HSE06 run on bcc W finished: theoretical VBM–CBM gap = 0.0 eV; vs measured: band gap 0 eV (a metal, no gap)
r²SCAN run on Zn2CuP2O8 (P-1), (001) face, 6.1 Å film finished: theoretical VBM–CBM gap = 1.6 eV
HSE12 run on Rh2O3 (Pbcn), (010) face, 10.3 Å film finished: theoretical VBM–CBM gap = 1.2 eV; vs measured: bulk Rh2O3 (I, R-3c): band gap 1.4 eV
SCAN+rVV10 run on AlRbF2Cl2 (P4/mmm) finished: theoretical VBM–CBM gap = 5.9 eV
HSEsol run on In2Ni4Ti3ZrSb2 (C2) finished: theoretical VBM–CBM gap = 0.6 eV
PBEsol run on Mn2Fe2PdNi3 (P4/mmm), (110) surface, 7.5 Å film finished: theoretical VBM–CBM gap = 0.0 eV
vdW-DF3-opt1 run on AlB2NSb2 (Cm) finished: theoretical VBM–CBM gap = 0.0 eV
r2SCAN+rVV10 run on VAgRb2Se4 (Fddd), (100) face, 5.9 Å film finished: theoretical VBM–CBM gap = 0.2 eV
LDA run on GaLiSi2O6 clinopyroxene (C2/c), (001) face, 9.9 Å film finished: theoretical VBM–CBM gap = 2.2 eV
HSE06 run on SnPd2Ti (I4/mmm), (100) face, 4.3 Å film finished: theoretical VBM–CBM gap = 0.0 eV
BEEF-vdW run on MoVC (P3m1), (11-20) face, 5.9 Å film finished: theoretical VBM–CBM gap = 0.0 eV; vs measured: bulk MoVC (hexagonal): band gap 0 eV (a metal, no gap)
HSE06 run on In2Mg2Ca3, thin (001)-oriented layer, about 10 Å thick (on the ordered crystal's own axes), with Ba for the outermost Ca finished: theoretical VBM–CBM gap = 0.0 eV
r²SCAN run on Bi2Ba4O (I4mm), (100) face, 7.8 Å film finished: theoretical VBM–CBM gap = 0.0 eV
HSE06 run on AlBN2 (R3m), (11-20) face, 4.3 Å film finished: theoretical VBM–CBM gap = 2.3 eV
r2SCAN+SOC run on RuSrPF (P4/nmm), (101) face, 14.5 Å film finished: theoretical VBM–CBM gap = 0.0 eV
vdW-DF3-opt2 run on SnGeO3 (P2_1/c), nanosheet, 2 layers finished: theoretical VBM–CBM gap = 2.1 eV